DFT results

compound, case, functional, remark, energy change on moving the solute from a substitutional site in bulk Cu to the most stable segregation site [eV]
fcc Cu Σ9 (114)[1-10] symmetrical tilt grain boundary with P impurity, areal solute density 1/1.08 nm⁻², DFT-PBEsol, the same calculation in r2SCAN missed its lab check, -0.37